Simulation summary

Q: What does LAK on r²SCAN geometries give for the 81 O atoms in amorphous indium zinc oxide with an atomic In:Zn ratio of 1:3 (defect-free, quenched sample 2) (remark: such values missed their lab check; a learned potential made the glass)?
A: The mean size of the quadrupole coupling C_Q of ¹⁷O (over all) is 2.21 MHz, the mean size of the quadrupole coupling C_Q of ¹⁷O (over the 5 bonded to 3 metals) is 3.84 MHz, the mean size of the quadrupole coupling C_Q of ¹⁷O (over the 67 bonded to 4 metals) is 2.11 MHz and the mean size of the quadrupole coupling C_Q of ¹⁷O (over the 9 bonded to 5 metals) is 2.06 MHz.

Task: estimate the r²SCAN with semicore states result for the 99 O atoms in amorphous In-Ga-Zn oxide (In:Ga:Zn = 2:1:1) (defect-free, quenched sample 1) (remark: such values missed their lab check; a learned potential made the glass).
Answer: mean size of the quadrupole coupling C_Q of ¹⁷O (over all) 3.56 MHz, mean size of the quadrupole coupling C_Q of ¹⁷O (over the 51 bonded to 3 metals) 4.46 MHz and mean size of the quadrupole coupling C_Q of ¹⁷O (over the 48 bonded to 4 metals) 2.61 MHz

Task: estimate the r²SCAN with semicore states result for the 96 O atoms in amorphous In-Ga-Zn oxide (In:Ga:Zn = 3:1:2) (defect-free, quenched sample 3) (remark: such values missed their lab check; a learned potential made the glass).
Answer: mean size of the quadrupole coupling C_Q of ¹⁷O (over all) 3.20 MHz, mean size of the quadrupole coupling C_Q of ¹⁷O (over the 36 bonded to 3 metals) 4.52 MHz and mean size of the quadrupole coupling C_Q of ¹⁷O (over the 60 bonded to 4 metals) 2.40 MHz

Task: estimate the r2SCAN meta-GGA result for the amorphous phase of In-Ga-Zn-O with 5:1:3 cation stoichiometry (defect-free) (remark: such values missed their lab check; a learned potential made the glass).
Answer: mean size of the quadrupole coupling C_Q of ¹⁷O (mean over 4 quenched samples) 2.98 MHz, mean size of the quadrupole coupling C_Q of ¹⁷O (lowest of 4 quenched samples) 2.80 MHz, mean size of the quadrupole coupling C_Q of ¹⁷O (highest of 4 quenched samples) 3.11 MHz, scatter (1σ) of the mean size of the quadrupole coupling C_Q of ¹⁷O (over 4 quenched samples) 0.15 MHz, mean size of the quadrupole coupling C_Q of ⁶⁷Zn (mean over 4 quenched samples) 21.0 MHz and mean size of the quadrupole coupling C_Q of ⁶⁷Zn (lowest of 4 quenched samples) 19.5 MHz

Q: What does HSE06 on r²SCAN geometries give for the amorphous phase of In-Ga-Zn-O with 10:1:1 cation stoichiometry (defect-free) (remark: such values missed their lab check; a learned potential made the glass)?
A: The mean size of the quadrupole coupling C_Q of ¹⁷O (mean over 4 quenched samples) is 3.21 MHz, the mean size of the quadrupole coupling C_Q of ¹⁷O (lowest of 4 quenched samples) is 3.09 MHz, the mean size of the quadrupole coupling C_Q of ¹⁷O (highest of 4 quenched samples) is 3.32 MHz, the scatter (1σ) of the mean size of the quadrupole coupling C_Q of ¹⁷O (over 4 quenched samples) is 0.09 MHz, the mean size of the quadrupole coupling C_Q of ⁶⁷Zn (mean over 4 quenched samples) is 21.7 MHz and the mean size of the quadrupole coupling C_Q of ⁶⁷Zn (lowest of 4 quenched samples) is 16.3 MHz.

Task: estimate the r²SCAN with semicore states result for the 98 O atoms in amorphous phase of In-Ga-Zn-O with 2:2:1 cation stoichiometry (defect-free, quenched sample 3) (remark: such values missed their lab check; a learned potential made the glass).
Answer: mean size of the quadrupole coupling C_Q of ¹⁷O (over all) 3.86 MHz, mean size of the quadrupole coupling C_Q of ¹⁷O (over the 54 bonded to 3 metals) 4.92 MHz, mean size of the quadrupole coupling C_Q of ¹⁷O (over the 41 bonded to 4 metals) 2.57 MHz and mean size of the quadrupole coupling C_Q of ¹⁷O (over the 3 bonded to 5 metals) 2.42 MHz

Q: What does r²SCAN with semicore states give for the 96 O atoms in low-density a-InGaZnO4 (ρ = 4.75 g/cm³) (defect-free, quenched sample 3) (remark: such values missed their lab check; a learned potential made the glass)?
A: The mean size of the quadrupole coupling C_Q of ¹⁷O (over all) is 4.35 MHz, the mean size of the quadrupole coupling C_Q of ¹⁷O (over the 70 bonded to 3 metals) is 4.93 MHz and the mean size of the quadrupole coupling C_Q of ¹⁷O (over the 26 bonded to 4 metals) is 2.81 MHz.

Task: estimate the r2SCAN meta-GGA result for the 90 O atoms in amorphous phase of In-Ga-Zn-O with 1:1:2 cation stoichiometry (defect-free, quenched sample 1) (remark: such values missed their lab check; a learned potential made the glass).
Answer: mean size of the quadrupole coupling C_Q of ¹⁷O (over all) 3.51 MHz, mean size of the quadrupole coupling C_Q of ¹⁷O (over the 40 bonded to 3 metals) 4.66 MHz and mean size of the quadrupole coupling C_Q of ¹⁷O (over the 50 bonded to 4 metals) 2.59 MHz

Q: What does HSE06 on r²SCAN geometries give for the 102 O atoms in amorphous In-Zn oxide (In:Zn = 5:1) (defect-free, quenched sample 2) (remark: such values missed their lab check; a learned potential made the glass)?
A: The mean size of the quadrupole coupling C_Q of ¹⁷O (over all) is 3.17 MHz, the mean size of the quadrupole coupling C_Q of ¹⁷O (over the 30 bonded to 3 metals) is 4.75 MHz and the mean size of the quadrupole coupling C_Q of ¹⁷O (over the 71 bonded to 4 metals) is 2.54 MHz.

Task: estimate the LAK on r²SCAN geometries result for the 84 O atoms in amorphous indium zinc oxide with an atomic In:Zn ratio of 1:2 (defect-free, quenched sample 1) (remark: such values missed their lab check; a learned potential made the glass).
Answer: mean size of the quadrupole coupling C_Q of ¹⁷O (over all) 2.36 MHz, mean size of the quadrupole coupling C_Q of ¹⁷O (over the 9 bonded to 3 metals) 3.65 MHz, mean size of the quadrupole coupling C_Q of ¹⁷O (over the 72 bonded to 4 metals) 2.20 MHz and mean size of the quadrupole coupling C_Q of ¹⁷O (over the 3 bonded to 5 metals) 2.41 MHz

Q: What does r2SCAN meta-GGA give for the 90 O atoms in amorphous phase of In-Ga-Zn-O with 5:1:6 cation stoichiometry (defect-free, quenched sample 2) (remark: such values missed their lab check; a learned potential made the glass)?
A: The mean size of the quadrupole coupling C_Q of ¹⁷O (over all) is 2.65 MHz, the mean size of the quadrupole coupling C_Q of ¹⁷O (over the 21 bonded to 3 metals) is 3.71 MHz and the mean size of the quadrupole coupling C_Q of ¹⁷O (over the 69 bonded to 4 metals) is 2.33 MHz.